DFT results

1. CdAlGaSe3Te (P1), +1.5% biaxial strain in the (100) plane: SOGGA average volume per atom 27.0 Å^3/atom
2. NbSbP2O10 (P4mm), +1.6% biaxial strain in the (001) plane, other dimensions held: DFT-LDA computed Eg 1.03 eV
3. Ni3Ga2Al (P-3m1): SCAN+rVV10 average volume per atom 11.6 Å^3/atom
4. Sr2IrH5 (I4mm): hybrid DFT (HSE06) (remark: without LO-TO splitting) highest optical phonon frequency at Γ 2000 cm-1
5. Li2PbGeS4 (I-42m, no. 121): DFT (r2SCAN) average volume per atom 20.9 Å^3/atom
6. ZrMoSe4 (C2/m): DFT-LDA net magnetization 0.00 μB/atom
7. Sc6AlN7 (Immm): hybrid DFT (HSE06) unit-cell edge length a 3.127 Å, unit-cell parameter b 4.460 Å, c-axis length 21.89 Å, crystallographic density Dx 4.295 g/cm³, nearest-neighbor distance averaged over all atoms 2.192 Å
8. GaAl2BP4 (P3m1, no. 156), +1.5% biaxial strain in the (0001) plane: hybrid DFT (HSE06) computed Eg 1.43 eV
9. CuAu-ordered silver indium diselenide: DFT (PBEsol) enthalpy of formation -0.36 eV/atom [lab value: AgInSe2 (I-42d): formation enthalpy -241.8 kJ/mol]
10. intermetallic HfZr2Rh6Ga3 (Immm, no. 71), at 7.5 GPa: hybrid DFT (HSE06) DOS within ~0.4 eV of EF 0.218 states/eV per atom
11. In2AlGaSbAs3 (Cm): hybrid DFT (HSE06) Sb-site bond length averaged over the 4 nearest neighbours 2.711 Å
12. Ni2AuAg (Fm-3m): AM05 average volume per atom 13.5 Å^3/atom
13. magnesium zinc selenide (MgZn2Se3) (Pmn2_1, no. 31): PET-MAD-S 1.6 (machine-learned potential) average volume per atom 23.9 Å^3/atom
14. strontium ruthenium indium oxide (Sr2RuInO6) (Fm-3m, no. 225): WC (remark: not the ground state) computed Eg 0.31 eV
15. zirconium gold gallium nitride (Zr4AuGaN2) (P-6m2, no. 187): DFT (PBEsol) minimum optical phonon frequency ω_min at the Γ point (imaginary modes negative) 61.52 cm-1, 300 K lattice-scattering resistivity in the basal plane 39.77 uOhm cm, 300 K lattice-scattering resistivity along c 115.2 uOhm cm, electron-phonon mass enhancement parameter λ 0.547, electron mean free path (EMFP) at 300 K 3.975 nm
16. zinc metavanadate (C2, no. 5): MACE-MPA-0 (machine-learned potential) (remark: doubtful) average volume per atom 14.9 Å^3/atom